- tetragonal RbSb4F13 in #87: r²SCAN+rVV10 conduction-band effective mass 1.80 m_e
- FeSeO4 in Pmn21: r²SCAN+U conduction-band effective mass 0.47 m_e
- SnI2O6F2 in P21: r²SCAN+rVV10 conduction-band effective mass 1.10 m_e
- tetragonal Ag2Cu2TiS4 in #121: r²SCAN conduction-band effective mass 1.90 m_e
- rhombohedral CeZnN2 in #166: r²SCAN conduction-band effective mass 5.30 m_e
- C10H8ClCuN2S in P-1: r²SCAN+rVV10 conduction-band effective mass 8.30 m_e
- monoclinic AgCrZrS4 in #3: r²SCAN conduction-band effective mass 1.10 m_e
- triclinic C12H11Br2HgN3O2 in #2: r²SCAN+rVV10 conduction-band effective mass 5.50 m_e